Q: What does RPBE//rev-vdW-DF2 give for the reaction Ru(EtCp)(dmpd)* → Ru(dmpd)* + (EtCp)* on Ru(10-15) precovered with 1.2 (EtCp) per nm² (1.69 nm² cell, dmpd: 2,4-dimethylpentadienyl) (remark: the barrier may be far too high, as the path may not begin at the reactant's lowest pose; the saddle is mainly another motion than the bond's breaking; the clean surface's value is doubtful; it binds differently on the clean surface)?
A: The TS energy shift, covered minus clean surface, gas-referenced is 2.31 eV.